Calculated properties

We ran CCSD(T)//ωB97X-D3(BJ) on the gas-phase DEA pathway from GaF(NH2) to the fragment anion NH2⁻ and its neutral counterpart GaF (remark: not checked against measurements) and found that its thermodynamic energy threshold E_thr at 0 K is 0.47 eV.
We ran B2GP-PLYP-D3(BJ)//ωB97X-D3(BJ) on the reaction GaH(NH2)(g) + e⁻ → Ga(NH2)⁺(g) + H(g) + 2e⁻ (remark: not checked against measurements) and found that its thermodynamic energy threshold E_thr at 0 K is 9.76 eV.
We ran r2SCAN-D4//ωB97X-D3(BJ) on the reaction AgCl(NH3)(g) + e⁻ → Ag(NH3)⁺(g) + Cl⁻(g) + e⁻ (remark: not checked against measurements) and found that its thermodynamic energy threshold E_thr at 0 K is 6.69 eV.
We ran PBE0-D3(BJ)//ωB97X-D3(BJ) on the gas-phase ion-pair formation e⁻ + TiMe → Ti⁺ + CH3⁻ + e⁻ (remark: not checked against measurements) and found that its thermodynamic energy threshold E_thr at 0 K is 8.97 eV.
When Br⁻ formation via the gas-phase ion-pair process CrBr + e → Br⁻ + Cr⁺ + e is calculated with ωB97M-V//ωB97X-D3(BJ) (remark: not checked against measurements), the thermodynamic energy threshold E_thr at 0 K is 6.81 eV.
When W(NO)(g) + e⁻ → W(g) + NO⁻(g) is calculated with B2GP-PLYP-D3(BJ)//ωB97X-D3(BJ) (remark: not checked against measurements; a ground state's spin is unsure), the thermodynamic energy threshold E_thr at 0 K is 2.84 eV.
When the gas-phase dissociative electron attachment e⁻ + OsMe → Os⁻ + CH3 is calculated with ωB97M-V//ωB97X-D3(BJ) (remark: not checked against measurements), the thermodynamic energy threshold E_thr at 0 K is 1.68 eV.
When the gas-phase dissociative electron attachment e⁻ + GeCl3(OH) → GeCl2(OH)⁻ + Cl is calculated with B2GP-PLYP-D3(BJ)//ωB97X-D3(BJ) (remark: not checked against measurements), the thermodynamic energy threshold E_thr at 0 K is 0.36 eV.
When the gas-phase dissociative ionization e⁻ + WCl5(SMe) → WCl5 + SMe⁺ + 2 e⁻ is calculated with r2SCAN-D4//ωB97X-D3(BJ) (remark: not checked against measurements), the thermodynamic energy threshold E_thr at 0 K is 10.70 eV.
When the reaction C2H3(g) + e⁻ → CH2C⁺(g) + H⁻(g) + e⁻ (parent molecule: vinyl radical) is calculated with r2SCAN-D4//ωB97X-D3(BJ) (remark: not checked against measurements), the thermodynamic energy threshold E_thr at 0 K is 14.08 eV.
We ran PBE0-D3(BJ)//ωB97X-D3(BJ) on the gas-phase ion-pair formation e⁻ + BCl2(OPh) → BCl2⁺ + OPh⁻ + e⁻ (remark: not checked against measurements) and found that its thermodynamic energy threshold E_thr at 0 K is 10.02 eV.
We ran CCSD(T)//ωB97X-D3(BJ) on dissociative electron capture by gaseous BFI to give BI⁻ and atomic fluorine (remark: not checked against measurements) and found that its thermodynamic energy threshold E_thr at 0 K is 4.95 eV.